[LAK on r2SCAN geometries] a-InGaO (In:Ga = 1:5), O atom (bonded to 1 In and 2 Ga at 1.89 to 2.17 Å), no defects, quench #4 (remark: such values missed their lab check; a learned potential made the glass): nuclear quadrupole coupling constant C_Q of ¹⁷O = 3.54 MHz